{"formula": "Ba4SnSiS8", "sg": "Pm", "xc": "r²SCAN", "remark": "doubtful", "direction-averaged hole mass mh (harmonic mean) [m₀]": 0.641}
{"formula": "PbMg2SeTe2", "sg": "Cm", "xc": "PBEsol", "direction-averaged hole mass mh (harmonic mean) [m₀]": 0.606}
{"formula": "KSr2SbO", "sg": "P4/mmm", "xc": "LDA", "direction-averaged hole mass mh (harmonic mean) [m₀]": 0.236}
{"formula": "LiTiRhPb", "sg": "F-43m", "xc": "r²SCAN", "direction-averaged hole mass mh (harmonic mean) [m₀]": 0.839}
{"formula": "Al2PAs", "sg": "C2/m", "xc": "LDA", "remark": "doubtful", "direction-averaged hole mass mh (harmonic mean) [m₀]": 0.264}
{"formula": "ordered Sc0.5In0.5N", "sg": "C2/m", "xc": "LDA", "remark": "doubtful", "direction-averaged hole mass mh (harmonic mean) [m₀]": 0.598}
{"formula": "barium indium aluminum telluride BaInAlTe4", "sg": "P4/nbm", "xc": "r2SCAN+D4", "direction-averaged hole mass mh (harmonic mean) [m₀]": 0.751}
{"formula": "ZnSiSe3", "sg": "R-3", "xc": "PBEsol+D3", "direction-averaged hole mass mh (harmonic mean) [m₀]": 0.385}